{"compound": "Nb3Sr4NaO12", "space_group": "R-3", "method": "r²SCAN", "D_calc [g/cm3]": 5.23, "energy above the lowest-energy combination of other phases [meV per atom]": -4, "E_coh [eV atom⁻¹]": 6.19}
{"compound": "SrPd3P", "space_group": "P4mm", "method": "r²SCAN", "D_calc [g/cm3]": 7.70, "energy above the lowest-energy combination of other phases [meV per atom]": 15, "E_coh [eV atom⁻¹]": 4.34, "D(E_F) [per eV per atom]": 0.36}
{"compound": "HfSiS", "space_group": "I4/mmm", "method": "GGA-PBEsol", "D_calc [g/cm3]": 8.13, "D(E_F) [per eV per atom]": 0.31}
{"compound": "Sn5Sr13Te18", "space_group": "Cm", "method": "r2SCAN+rVV10", "D_calc [g/cm3]": 5.16, "energy above the lowest-energy combination of other phases [meV per atom]": 25, "E_coh [eV atom⁻¹]": 3.96}
{"compound": "BaRbSb", "space_group": "P63/mmc", "method": "r2SCAN+rVV10", "D_calc [g/cm3]": 4.82, "energy above the lowest-energy combination of other phases [meV per atom]": -67, "E_coh [eV atom⁻¹]": 2.97}
{"compound": "CsTaSe3", "space_group": "Cmc21", "method": "r²SCAN", "D_calc [g/cm3]": 5.75, "E_coh [eV atom⁻¹]": 4.43}
{"compound": "ZrPbS3", "space_group": "Pnma", "method": "r²SCAN", "D_calc [g/cm3]": 5.58, "energy above the lowest-energy combination of other phases [meV per atom]": 40, "E_coh [eV atom⁻¹]": 4.79}
{"compound": "BeZn3Te4", "space_group": "P-43m", "method": "r2SCAN+rVV10", "D_calc [g/cm3]": 5.58, "energy above the lowest-energy combination of other phases [meV per atom]": 12, "E_coh [eV atom⁻¹]": 2.87}
{"compound": "PbHgSnTe3", "space_group": "R3m", "method": "r2SCAN+rVV10", "D_calc [g/cm3]": 7.40, "energy above the lowest-energy combination of other phases [meV per atom]": 30, "E_coh [eV atom⁻¹]": 2.75}
{"compound": "Ge2BO3Br", "space_group": "P321", "method": "r2SCAN+rVV10", "D_calc [g/cm3]": 4.08, "energy above the lowest-energy combination of other phases [meV per atom]": 118, "E_coh [eV atom⁻¹]": 5.03}
{"compound": "Mg2La3Si4B6", "space_group": "Amm2", "method": "r²SCAN", "D_calc [g/cm3]": 4.42, "energy above the lowest-energy combination of other phases [meV per atom]": 37, "E_coh [eV atom⁻¹]": 5.33, "D(E_F) [per eV per atom]": 0.17}
{"compound": "SrV2O6", "space_group": "Pnma", "method": "r2SCAN+rVV10", "D_calc [g/cm3]": 4.30, "energy above the lowest-energy combination of other phases [meV per atom]": -18, "E_coh [eV atom⁻¹]": 6.08}
{"compound": "LiScC2N4", "space_group": "R-3m", "method": "r2SCAN+D4", "D_calc [g/cm3]": 2.40}
{"compound": "Cs3TaS4", "space_group": "I-43m", "method": "r2SCAN+rVV10", "D_calc [g/cm3]": 4.06, "energy above the lowest-energy combination of other phases [meV per atom]": 69, "E_coh [eV atom⁻¹]": 4.35}
{"compound": "HfCu2Tl2Se4", "space_group": "C2/m", "method": "r2SCAN+rVV10", "D_calc [g/cm3]": 8.29, "energy above the lowest-energy combination of other phases [meV per atom]": 3, "E_coh [eV atom⁻¹]": 4.15}
{"compound": "Ba2SiTe4", "space_group": "P21/m", "method": "r²SCAN", "D_calc [g/cm3]": 5.09, "energy above the lowest-energy combination of other phases [meV per atom]": 35, "E_coh [eV atom⁻¹]": 3.80, "expt.": "density 5.22 g/cm³ (monoclinic)"}
{"compound": "Th2CuTe6", "space_group": "P21/m", "method": "r2SCAN+rVV10", "D_calc [g/cm3]": 7.65, "energy above the lowest-energy combination of other phases [meV per atom]": -9, "E_coh [eV atom⁻¹]": 4.56, "D(E_F) [per eV per atom]": 0.10}
{"compound": "SrPtAs2", "space_group": "Cmcm", "method": "r2SCAN+rVV10", "D_calc [g/cm3]": 7.79, "energy above the lowest-energy combination of other phases [meV per atom]": 103, "E_coh [eV atom⁻¹]": 4.42, "D(E_F) [per eV per atom]": 0.03}
{"compound": "BeThSi", "space_group": "P-6m2", "method": "GGA-PBEsol", "D_calc [g/cm3]": 8.02, "D(E_F) [per eV per atom]": 0.20}
{"compound": "Hg4Cu2K", "space_group": "P4/mmm", "method": "r2SCAN+rVV10", "D_calc [g/cm3]": 9.67, "energy above the lowest-energy combination of other phases [meV per atom]": 242, "E_coh [eV atom⁻¹]": 1.65, "D(E_F) [per eV per atom]": 0.32}
{"compound": "ScZrTc2", "space_group": "Fm-3m", "method": "r²SCAN", "D_calc [g/cm3]": 8.01, "energy above the lowest-energy combination of other phases [meV per atom]": 109, "D(E_F) [per eV per atom]": 1.00}
{"compound": "SnZnSrS4", "space_group": "Ama2", "method": "r2SCAN+rVV10", "D_calc [g/cm3]": 3.86, "energy above the lowest-energy combination of other phases [meV per atom]": 28, "E_coh [eV atom⁻¹]": 3.98, "expt.": "SnZnSrS4 (orthorhombic, Fdd2): density 3.854 g/cm³ (calculated from X-ray cell)"}
{"compound": "KIBr4", "space_group": "I4/mcm", "method": "r2SCAN+rVV10", "D_calc [g/cm3]": 3.76, "energy above the lowest-energy combination of other phases [meV per atom]": -5, "E_coh [eV atom⁻¹]": 2.10}
{"compound": "Ca3SiO", "space_group": "Pnma", "method": "r2SCAN+rVV10", "D_calc [g/cm3]": 2.65, "E_coh [eV atom⁻¹]": 4.54}
{"compound": "WCaN2", "space_group": "P63/mmc", "method": "r²SCAN", "D_calc [g/cm3]": 9.32, "energy above the lowest-energy combination of other phases [meV per atom]": -80, "E_coh [eV atom⁻¹]": 6.00}
{"compound": "LuSeCl", "space_group": "Pbcn", "method": "r2SCAN+D4", "D_calc [g/cm3]": 5.12}
{"compound": "HfGeSb2Te6", "space_group": "Cm", "method": "r2SCAN+rVV10", "D_calc [g/cm3]": 6.50, "energy above the lowest-energy combination of other phases [meV per atom]": 29, "E_coh [eV atom⁻¹]": 3.48}
{"compound": "Hg5Mg6", "space_group": "Ibam", "method": "r²SCAN", "D_calc [g/cm3]": 8.05, "energy above the lowest-energy combination of other phases [meV per atom]": 35, "E_coh [eV atom⁻¹]": 1.33, "D(E_F) [per eV per atom]": 0.35}
{"compound": "Cs3NaGe4", "space_group": "Cmcm", "method": "r²SCAN", "D_calc [g/cm3]": 4.09, "energy above the lowest-energy combination of other phases [meV per atom]": -6, "E_coh [eV atom⁻¹]": 2.63}
{"compound": "Ta3W2Rh3Si4", "space_group": "Pm", "method": "r²SCAN", "D_calc [g/cm3]": 12.60, "E_coh [eV atom⁻¹]": 6.85, "D(E_F) [per eV per atom]": 0.329}
{"compound": "KOCN", "space_group": "Pbcm", "method": "r²SCAN", "D_calc [g/cm3]": 2.10, "E_coh [eV atom⁻¹]": 5.11}
{"compound": "Pd2HoSi2", "space_group": "I4/mmm", "method": "r²SCAN", "D_calc [g/cm3]": 8.57, "energy above the lowest-energy combination of other phases [meV per atom]": -76, "D(E_F) [per eV per atom]": 0.43}